Simulation summary

LDA run on YAlN2 in P-4m2, neutral Y vacancy, 32-atom cell, from the pure elements (remark: doubtful: it includes the strain energy of another functional's geometry) finished: formation energy = 7.92 eV